Computed values

bare Cu(111) surface, reaction [C4H9O3P]H* + RuO4 → [C4H9O3P]ORuO2(OH)* at a full inhibitor layer of butylphosphonic acid (bound by BuPO3H2 → PC4H10O3* + ½ H2; 5.4 per nm²), 1.48 nm² cell, gas at 10 Pa by transition-state theory on optB88-vdW//r2SCAN+rVV10 (remark: not checked against measurements; the adsorbed precursor is ionized, so this holds only at about one per cell; with estimated vibrations) -> Arrhenius activation energy of the surface reaction starting from the adsorbed state at 250 °C 1.02 eV, lg(k/s⁻¹) for the reaction starting from the adsorbed state, 250 °C 1.8
initially bare RuAl(110), after adsorbing 12.0 H per nm², 1.00 nm² cell by RPBE//r2SCAN+rVV10 (remark: r2SCAN+rVV10 missed its lab check on level shifts; r2SCAN+rVV10's magnetism here may be an artefact) -> work function (WF) 4.72 eV, shift in work function (ΔΦ) caused by the surface modification 0.14 eV
Al at Hf's lattice site in an m-HfO<sub>2</sub>(001) stack between TaN(001) electrodes, 3.2 Å from the electrode's outer plane at interface 1, in the monoclinic HfO2, at a site bonded to 1 N + 6 O, 7.5×10¹³ per cm² by HSE06 hybrid DFT (remark: one site in one model; the defect moves or rebonds away from this site; includes another atom's leaving its site) -> ΔN<sub>Bader</sub> of the electrode due to the defect (positive for electrons gained) -0.57, Bader charge of the Al atom 1.71 e
gas-phase dissociation hfac → CF3CCHC(O)CF3 + O, parent molecule: the neutral radical of the hexafluoroacetylacetonato ligand by r2SCAN-D4//ωB97X-D3(BJ) (remark: not checked against measurements) -> bond strength (BDE, 0 K) 5.40 eV
amorphous 1:2:1 indium-gallium-zinc oxide, O atom (bonded to 2 Ga and 1 Zn; 3.75 Å from the defect) at interstitial H (charge +1; as a hydroxyl; nearest metals Ga at 2.4 Å, Ga at 2.4 Å, Ga at 2.7 Å, Ga at 2.8 Å and Ga at 3.2 Å) by HSE06 on r2SCAN geometries (remark: such values missed their lab check; a learned potential made the glass; includes a lasting rearrangement of the glass) -> ¹⁷O QCC (C_Q) 3.01 MHz
monoclinic (P21/c) ZrO<sub>2</sub> with Y on 6.25% and Ti on 3.12% of cation sites and compensating vacancies on 1.56% of O sites, stress-free, one quasi-random Zr29Y2TiO63 cell by r2SCAN+rVV10 (remark: not checked against measurements) -> energy relative to the polar o-phase (Pca2_1) -32.0 meV per formula unit
N dangling bond (backed by two Si) near the interface of Si<sub>3</sub>N<sub>4</sub> on the polar faces of Al<sub>0.25</sub>Ga<sub>0.75</sub>N, 5.2 Å into the amorphous Si3N4 from interface 1, the metal face, (0001), of Al0.25Ga0.75N against Si3N4, total charge 0, reaction: N• + H2 → N-H + H by LC-ωPBE (remark: one path at one site in one model; not checked against measurements) -> activation energy of the forward reaction 0.72 eV, backward barrier 1.02 eV, energy of reaction (final minus initial state) -0.30 eV
freestanding (111)-oriented monoclinic Hf<sub>0.5</sub>Zr<sub>0.5</sub>O<sub>2</sub> (P21/c) thin film with a thickness of 5 cation layers, Hf and Zr in alternate planes, with 1 HCl taken up on each face per 49 Å² cell by PBEsol on r2SCAN+rVV10 geometries (remark: not checked against measurements) -> specific surface energy (mean of both faces, relative to the crystal and free HCl at 0 K) 0.7 J/m2, relative energy (references: bulk monoclinic P21/c and free HCl, 0 K) 228.1 meV per cation, binding energy per adsorbed HCl relative to the pristine film (negative for favorable binding) -1.815 eV
wurtzite AlN doped with 41.7% Sc on the cation sites, (0001) film at -2% biaxial strain, one quasi-random Al28Sc20N48 cell by r2SCAN meta-GGA (remark: the same calculation in r2SCAN+rVV10 missed its lab check) -> thickness-extensional coupling factor squared, k_t² 12.1 %
gas-phase ion-pair formation e⁻ + MoCp(OMe) → Mo(OMe)⁺ + Cp⁻ + e⁻ by B2GP-PLYP-D3(BJ)//ωB97X-D3(BJ) (remark: not checked against measurements) -> 0 K thermochemical limit for the reaction 9.67 eV
the reaction CCC* → C2* + C* on Ru(10-15) by RPBE//rev-vdW-DF2 (remark: not checked against measurements) -> ΔE of reaction with adsorbates at infinite separation -0.85 eV
wurtzite ZnO [P63mc], vacancy of Zn, charge -1, spin 1/2, about Cs symmetry, nucleus: Zn with 4 O at 1.96 to 1.98 Å, 4.82 Å from the atom with the most spin, mean of 2 alike by PBEsol on HSE06 geometries (remark: the sign means little, as η is near 1) -> ⁶⁷Zn quadrupolar coupling constant C<sub>Q</sub> 1.82 MHz
TiN (100), bare, tricarbonyl(2,3-dimethylbutadiene)ruthenium adsorbed on a full inhibitor layer of butanal (bound by butanal → C4H7O* + ½ H2; 5.6 per nm²), less one molecule per cell,, 1.78 nm² cell by r2SCAN+rVV10 (remark: its electronic state is in doubt) -> minimum distance between hydrogen atoms of the molecule and hydrogen atoms of the inhibitors 2.15 Å, precursor Ru height above the top non-hydrogen atom of the undisturbed layer 1.5 Å, net Bader charge on the adsorbed molecule -0.01 e
sixth intermediate in the aqueous cleavage of the Si-N bond of Si(NH2)2F-NHSiH3 (a cluster model of silicon nitride) by water (helped by NH4⁺), 3 further explicit waters, etchant at 1 mol/L, associative path; at this point: adduct by ωB97M-V/SMD//B3LYP-D4 -> Wiberg bond index of the Si–N bond to the leaving group 0.44, charge of the central Si in Knizia's intrinsic atomic orbital scheme 1.81 e, charge of the departing N atom in the intrinsic atomic orbital basis -0.93 e
substitutional Ga at a top-layer Ni site of the Ni-terminated δ-Ni<sub>2</sub>Si(100) surface, axes b < a < c by r2SCAN+rVV10 on rescaled rev-vdW-DF2 geometries (remark: the same calculation in rev-vdW-DF2 missed its lab check on pure metals) -> impurity segregation energy, E(this site) − E(same site type 4.4 Å deep) -1.70 eV
amorphous InGaZnO<sub>4</sub> with a low mass density of 5.24 g cm⁻³, O atom (bonded to 3 Ga; to 2 Ga without the defect; 3.89 Å from the defect) at an O vacancy holding one H (charge -1; as H on metal; the missing O was bonded to 1 In, 1 Ga and 1 Zn; nearest metals Ga at 1.8 Å, Zn at 2.1 Å, In at 2.3 Å, Zn at 2.9 Å and Zn at 3.2 Å) by LAK on r2SCAN geometries (remark: such values missed their lab check; a learned potential made the glass; it may ionize in a larger cell; metals trap two of the electrons, and in HSE06 such forms are almost never as stable as charge +1) -> ¹⁷O QCC (C_Q) 2.84 MHz
titanium disilicide [Fddd, #70], vacancy-assisted W migration, on Ti's site, paired with a vacancy of Ti, axes a < b < c by r2SCAN meta-GGA (remark: not checked against measurements) -> E<sub>b</sub>(solute–vacancy), with E<sub>b</sub> > 0 for attraction 0.12 eV
Al-doped anatase TiO<sub>2</sub> with 4 Al substituting for Ti and 2 oxygen vacancies per 8 formula units, lowest arrangement found, stress-free, space group P1, the ideal anatase cell's axes a ≤ b by PBEsol on r2SCAN+rVV10 geometries (remark: this method missed its lab check; the anatase cell is probably only metastable; the anatase cell is partly reconstructed) -> high-frequency dielectric constant along a 4.12, high-frequency dielectric constant along b 4.19, high-frequency relative permittivity parallel to the c axis 4.63
gas-phase ion-pair formation e⁻ + AlMe3(thf) → AlMe3⁻ + THF⁺ + e⁻, thf: tetrahydrofuran by B2GP-PLYP-D3(BJ)//ωB97X-D3(BJ) (remark: not checked against measurements) -> 0 K thermochemical limit for the reaction 10.43 eV
GaAs [F-43m], Te on As's site at the As core of the 90° Shockley partial, Burgers vector 1/6⟨112⟩, line along ⟨110⟩, glide plane (111), core structure: glide set, with the double-period reconstruction, one defect per 16.0 Å of line by HSE06 on r2SCAN geometries (remark: the same calculation in r2SCAN missed its lab check in Si; includes the potential of a charged line, which depends on the cell) -> dislocation binding energy for a Fermi level 0.25 eV above the valence band maximum, positive if attractive -0.06 eV, dislocation binding energy for a Fermi level 1.11 eV above the valence band maximum, positive if attractive 1.55 eV
free-standing ZrO<sub>2</sub> slab (parent phase: polar orthorhombic Pca21, orientation: (101), cation layers: 7), polar axis c, bare by LDA on r2SCAN+rVV10 geometries (remark: not checked against measurements; includes the effect of the field from its faces' net charge; it may have no barrier to the lower form; only metastable) -> surface excess energy per unit area relative to the parent crystal, averaged over both sides 2.012 J/m2, ΔE<sub>tot</sub> w.r.t. the bulk P21/c phase 705.4 meV per cation
single copper adatom on Mo(110) whose surface layer is a quarter Pt by DFT (PBEsol) (remark: not checked against measurements; the added element's arrangement is assumed) -> E<sub>a</sub> for hopping along the fast-diffusion direction 0.443 eV, exchange-mechanism migration barrier of the adatom at the surface 0.874 eV
zinc-blende ZnSe, Si at an interstitial site by r2SCAN meta-GGA (remark: the guest may have taken a host atom's site) -> nearest-neighbour distance d<sub>NN</sub> of Si (neighbour: Se), charge +4 2.30 Å
amorphous In-Zn-O with In:Zn = 1:2, In atom (with a share of the trapped electrons; neighbours O at 2.18, 2.20, 2.26 and 2.36 Å; nearest metal Zn at 2.68 Å; 3.21 Å from the defect) at interstitial H (charge -1; as a hydroxyl; nearest metals Zn at 2.5 Å, Zn at 2.5 Å, Zn at 2.7 Å, In at 2.9 Å and Zn at 3.1 Å) by LAK ΔSCF on r2SCAN geometries (remark: not checked against measurements; a learned potential made the glass; it may ionize in a larger cell; metals trap two of the electrons, and in HSE06 such forms are almost never as stable as charge +1; includes a lasting rearrangement of the glass; without the cell's charged background, about 0.2 eV higher per unit of positive charge) -> In 3d core-level shift (CLS) from the mean In binding energy in the pristine film -0.26 eV